DFT results

compound  space group  case  theory  result
MoO2I2  C2/c, no. 15  P = 6 GPa  rVV10  mean density of states in a window of roughly ±0.2 eV centred on E_F 0.190 states/eV per atom
ScHfB4  P6/mmm, no. 191  -  mBEEF  mean density of states in a window of roughly ±0.2 eV centred on E_F 0.215 states/eV per atom
NbZrPb2O6  R3m, no. 160  -  rSCAN  mean density of states in a window of roughly ±0.2 eV centred on E_F 0.419 states/eV per atom
VZrTa3N5  P3m1, no. 156  same cell size and shape as Ta3NbVN5  r2SCAN+SOC  mean density of states in a window of roughly ±0.2 eV centred on E_F 0.212 states/eV per atom
Ni6Ge2Si  P-62m, no. 189  -2% (0001) biaxial strain  HSE06  mean density of states in a window of roughly ±0.2 eV centred on E_F 0.206 states/eV per atom
CuS  F-43m, no. 216  -  r2SCAN  mean density of states in a window of roughly ±0.2 eV centred on E_F 0.803 states/eV per atom; mean carrier speed at the Fermi energy 5.025 10⁵ m/s
Pt3InC  Pm-3m  -  WC  mean density of states in a window of roughly ±0.2 eV centred on E_F 0.465 states/eV per atom
NiFeMn  Imm2, no. 44  -  r2SCAN  mean density of states in a window of roughly ±0.2 eV centred on E_F 0.737 states/eV per atom; mean carrier speed at the Fermi energy 3.198 10⁵ m/s; electron spin polarization in an energy window around E_F -65.19 %; highest spin moment of any atom 3.393 μB
HfCdAs2  R-3m, no. 166  -  r2SCAN  mean density of states in a window of roughly ±0.2 eV centred on E_F 0.192 states/eV per atom; mean carrier speed at the Fermi energy 5.183 10⁵ m/s
anti-CdCl2-type Y2C  -  +1.6% (0001) biaxial strain  r2SCAN+D3(BJ)-ATM  mean density of states in a window of roughly ±0.2 eV centred on E_F 0.782 states/eV per atom; mean carrier speed at the Fermi energy 2.105 10⁵ m/s; strain energy per atom 6.957 meV per atom; mean in-plane stress σ_∥ (positive = tensile) 2.984 GPa
Zr3CN2  P-62m, no. 189  -  WC  mean density of states in a window of roughly ±0.2 eV centred on E_F 0.651 states/eV per atom
BaCu3  R-3m  on the lattice of BaPt3  HSE06  mean density of states in a window of roughly ±0.2 eV centred on E_F 0.341 states/eV per atom